Calculated properties

Compound; Symmetry; Case; Method; Remark; Result
(101) surface of α-cristobalite SiO₂ with 4.9 Q³ silanols/nm²; -; band of the O-H stretch of hydrogen-bonded OH bonded to Ta (one mode per cell) at the reacting site before the step Ta-O-H* + HfCl4 → Ta-O-HfCl3* + HCl (earlier: TaCl5 binds at O-H and loses Cl as HCl, then H2O replaces the grafted group's Cl with OH, releasing HCl (four times)), 1.6 nm² cell; r2SCAN+rVV10; such values missed their lab check in r2SCAN+rVV10; "vibrational frequency in the harmonic approximation 3464 1/cm; harmonic vibrational frequency upon H-to-D isotopic substitution 2528 1/cm"
β-Si3N4(0001) with 6.0 NH2 and 6.0 NH per nm²; -; "band of the antisymmetric C-H stretch of CH3 bonded to N (the lower in wavenumber of 2 such; 2 modes per cell) at the reacting site after the step N-H* + Mo(NtBu)2(NMe2)2 → N-Mo(NtBu)2(NMe2)* + HNMe2, 1.5 nm² cell"; rev-vdW-DF2; "such values missed their lab check in r2SCAN+rVV10; the product may have lower forms"; intensity-weighted mean harmonic frequency 2905 1/cm
(001) facet of monoclinic HfO₂ hydroxylated to 7.6 bridging OH sites per nm²; -; "band of the antisymmetric Mo-O stretch of O bonded to two Hf and Mo (mixed with the symmetric Hf-O stretch of O bonded to two Hf and Mo; the lower in wavenumber of 2 such; one mode per cell) at the reacting site after the step O-H* + O-MoO2Cl* → (O)2MoO2* + HCl (earlier: MoO2Cl2 binds at O-H and loses Cl as HCl), 1.1 nm² cell"; DFT-PBEsol; "such values missed their lab check in r2SCAN+rVV10; the product may have lower forms; less sure, as it couples to atoms that were held"; vibrational frequency in the harmonic approximation 541 1/cm
H-covered Si(001)-2×1; -; "band of the Ge-B stretch of BH2 bonded to two Ge (the lower in wavenumber of 2 such; one mode per cell) at the reacting site after the step BH3(g) + H* → BH2* + H2(g) (at a surface Ge atom next to Ge), 2.4 nm² cell"; rev-vdW-DF2; the product may have lower forms; vibrational frequency in the harmonic approximation 341 1/cm
a-InGaZnO₄ (6.9 OH/nm²); -; "band of the antisymmetric W-F stretch of F bonded to W (the higher in wavenumber of 2 such; 2 modes per cell) at the reacting site after the step O-WF5* + H2O → O-WF4(OH)* + HF (earlier: WF6 binds at O-H and loses F as HF), 1.2 nm² cell"; DFT-PBEsol; "such values missed their lab check in r2SCAN+rVV10; one small patch, and a learned potential made the glass; the product may have lower forms; less sure, as it couples to atoms that were held"; intensity-weighted mean harmonic frequency 556 1/cm
hydrogen-terminated Si₀.₅Ge₀.₅(100) (2×1 reconstruction, one hydrogen atom at each end of every dimer); -; "band of the symmetric Hf-N stretch of N bonded to two C and Hf (mixed with the rock of CH3 bonded to N; symmetric N-C stretch of CH3 bonded to N; one mode per cell) at the reacting site after the step Si-H* + Hf(NMe2)4 → Si-Hf(NMe2)3* + HNMe2, 1.2 nm² cell"; DFT-PBEsol; "one random arrangement of the alloy; the product may have lower forms"; vibrational frequency in the harmonic approximation 521 1/cm
θ-aluminium oxide; C2/m; H interstitial paired with an Al-site vacancy (Hᵢ–V(Al)), charge 0, C1 symmetry, local vibrational mode: the only one, mainly a stretch of O-H; DFT (r2SCAN); -; "vibrational frequency in the harmonic approximation 3710 1/cm; harmonic vibrational frequency of the deuterated defect (H → D) 2700 1/cm; harmonic LVM frequency with one ¹⁶O located 0.97 Å from the defect H replaced by ¹⁸O 3698 1/cm"
Ge (germanium); -; Si at a substitutional site paired with P at a substitutional site (SiGe–PGe), at the measured lattice, charge +1, C3v symmetry, local vibrational mode: the 3rd highest of 3, 2-fold degenerate; RPBE; -; harmonic wavenumber for a supercell of 64 lattice sites with single-k-point sampling 330 1/cm
(2×1)-O on Mo(110), 0.5 ML, threefold hollow adsorption; -; "band of the rock of CH3 bonded to N (mixed with the antisymmetric N-C stretch of CH3 bonded to N; the 3rd highest in wavenumber of 4 such; 2 modes per cell) at the reacting site after the step SiMe3(NMe2) → SiMe3* + NMe2*, 1.1 nm² cell"; DFT-PBEsol; "such values missed their lab check in r2SCAN+rVV10; the product may have lower forms"; intensity-weighted mean harmonic frequency 1062 1/cm